| compound | system | theory | remark | E_B(Zn 2p3/2) − E_B(Zn 2p3/2 of Zn bonded to 2 Cl in gas-phase ZnCl2) [eV] |
|---|---|---|---|---|
| OH-terminated amorphous InGaZnO4 (6.9 OH nm⁻²) | Zn atom (bonded to 2 Cl, and to 2 O of the surface) of intact adsorbed ZnCl2, θ = 0.86 nm⁻² | HSE06 ΔSCF on r²SCAN+rVV10 geometries | not checked against measurements; one small patch, and a learned potential made the glass; the surface is metastable, as it has a lower form; a bond of the surface opens | -3.63 |